First-principles data

sodium antimonide (NaSb) in P2$_1$/c, +3% axial strain along [100] at fixed cross-section / DFT-PBE / hole conductivity effective mass (directional harmonic mean): 0.608 m₀ / strain-induced change in total energy: 1.875 meV atom⁻¹ / uniaxial stress (tension positive): 0.855 GPa
ordered Ba$_{0.5}$Sr$_{0.5}$TiO$_3$ in Pm, +1.5% strain applied along the [100] axis / LDA+U (remark: doubtful) / hole conductivity effective mass (directional harmonic mean): 1.206 m₀
GaB$_2$As$_3$ in Imm2 / revPBE / hole conductivity effective mass (directional harmonic mean): 0.201 m₀
ordered ZnSn$_{0.5}$Si$_{0.5}$O$_3$ in R3, +3% equibiaxial strain in (11$\bar{2}$0), other strain components zero / DFT-r2SCAN / hole conductivity effective mass (directional harmonic mean): 2.978 m₀ / strain-induced change in total energy: 25.60 meV atom⁻¹ / average in-plane stress (tensile positive): 13.30 GPa
scandium gallium aluminum selenide (ScGa$_2$AlSe$_6$) in Cm, external pressure of 3 GPa / GLLB-SC / hole conductivity effective mass (directional harmonic mean): 0.519 m₀
ordered KTa$_{0.5}$Nb$_{0.5}$O$_3$ in Pm, -1.5% biaxial strain parallel to (001) / DFT-PBEsol (remark: doubtful) / hole conductivity effective mass (directional harmonic mean): 1.458 m₀
ordered Na$_{0.5}$Li$_{0.5}$Ta$_{0.5}$Nb$_{0.5}$O$_3$ in R3 / LDA+U / hole conductivity effective mass (directional harmonic mean): 2.215 m₀
chalcopyrite NaPN2 in I-42d, -0.8% biaxial strain in the (001) plane / GLLB-SC (remark: doubtful) / hole conductivity effective mass (directional harmonic mean): 1.673 m₀
PbHfO$_2$S in P4/mmm / optB86b-vdW / hole conductivity effective mass (directional harmonic mean): 0.296 m₀
BiPb2TaO6 in Fm-3m / RPBE / hole conductivity effective mass (directional harmonic mean): 0.351 m₀
ordered Mg$_{0.5}$Cd$_{0.5}$S$_{0.625}$Se$_{0.375}$ in R3m, using the Mg$_4$Zn$_4$S$_5$Se$_3$ cell parameters / DFT-PBEsol / hole conductivity effective mass (directional harmonic mean): 0.430 m₀
ordered Hf$_{0.75}$Zr$_{0.25}$O$_2$ in I$\bar{4}$2m / DFT-PBE (remark: doubtful) / hole conductivity effective mass (directional harmonic mean): 1.270 m₀
ordered Zr$_{0.25}$Ti$_{0.75}$O$_2$ in C222, +1.5% strain applied along the [010] axis / rev-vdW-DF2 (remark: doubtful) / hole conductivity effective mass (directional harmonic mean): 2.845 m₀
h-BN in P63/mmc, +1% uniaxial strain along [1-100] / GFN1-xTB (tight binding) (remark: doubtful) / hole conductivity effective mass (directional harmonic mean): 1.260 m₀
SrH$_2$GeO$_4$ in I$\bar{4}$2d / DFT-r2SCAN / hole conductivity effective mass (directional harmonic mean): 2.966 m₀
TlCaBr3 in Pm-3m / DFT-PBEsol / hole conductivity effective mass (directional harmonic mean): 1.611 m₀
ordered CuGa$_{0.5}$Al$_{0.5}$O$_2$ in P2/m, external pressure of 10 GPa / PBE+D3 (remark: doubtful) / hole conductivity effective mass (directional harmonic mean): 1.014 m₀
cesium rubidium zirconium chloride (CsRbZrCl$_6$) in F$\bar{4}$3m / DFT-PBE (remark: doubtful) / hole conductivity effective mass (directional harmonic mean): 2.187 m₀
ordered InP$_{0.2}$As$_{0.8}$ in R3m / DFT-r2SCAN (remark: doubtful: the gap is so narrow that the bands may be inverted) / hole conductivity effective mass (directional harmonic mean): 0.056 m₀
gallium aluminum nitride (GaAl$_6$N$_7$) in R3m, external pressure of 5 GPa / DFT-PBEsol / hole conductivity effective mass (directional harmonic mean): 0.730 m₀
Sn$_3$S$_5$Se in P3m1 / r2SCAN+rVV10 / hole conductivity effective mass (directional harmonic mean): 0.555 m₀
ordered AlSe$_{0.625}$S$_{0.375}$ in Pm, +1.6% biaxial strain parallel to (001) / PBE+D3(BJ) / hole conductivity effective mass (directional harmonic mean): 0.474 m₀ / strain-induced change in total energy: 4.332 meV atom⁻¹ / average in-plane stress (tensile positive): 1.808 GPa
ordered In$_{1.5}$Al$_{0.5}$O$_3$ in R32 / DFT-PBEsol (remark: doubtful) / hole conductivity effective mass (directional harmonic mean): 3.266 m₀
ordered Ga$_{0.5}$Al$_{0.5}$As$_{0.5}$P$_{0.5}$ in Pm, -1.5% strain applied along the [010] axis / optB88-vdW / hole conductivity effective mass (directional harmonic mean): 0.225 m₀
TiSiO4 in P-6m2, +1% uniaxial strain along [1-100] / DFT (LDA) (remark: doubtful) / hole conductivity effective mass (directional harmonic mean): 1.690 m₀
ZnSiN$_2$ in R3m, external pressure of 15 GPa / PBE+D3(BJ) / hole conductivity effective mass (directional harmonic mean): 0.693 m₀
ordered In$_{0.75}$Al$_{0.25}$P$_{0.5}$As$_{0.5}$ in Cm, +2% biaxial strain parallel to (001) / DFT-PBEsol / hole conductivity effective mass (directional harmonic mean): 0.087 m₀ / strain-induced change in total energy: 6.520 meV atom⁻¹ / average in-plane stress (tensile positive): 2.040 GPa
scandium magnesium tantalum oxide (ScMg$_2$TaO$_6$) in Pmm2 / DFT (LDA) (remark: doubtful) / hole conductivity effective mass (directional harmonic mean): 3.617 m₀
cesium lutetium fluoride (CsLuF$_4$) in R$\bar{3}$m / DFT-PBEsol (remark: doubtful) / hole conductivity effective mass (directional harmonic mean): 4.325 m₀
NaMgBO3 in C2/c / DFT-r2SCAN (remark: doubtful) / hole conductivity effective mass (directional harmonic mean): 1.619 m₀
lead fluoride (PbF$_2$) in Fm$\bar{3}$m, external pressure of 2.5 GPa / PBE+D3(BJ) (remark: doubtful) / hole conductivity effective mass (directional harmonic mean): 4.828 m₀
TiO$_2$(B) in C2/m, +3.6% axial strain along [001] at fixed cross-section / AM05 / hole conductivity effective mass (directional harmonic mean): 3.544 m₀ / strain-induced change in total energy: 12.56 meV atom⁻¹ / uniaxial stress (tension positive): 8.677 GPa; vs expt.: unstrained TiO2 (anatase, I41/amd): hole mass 0.8 m_e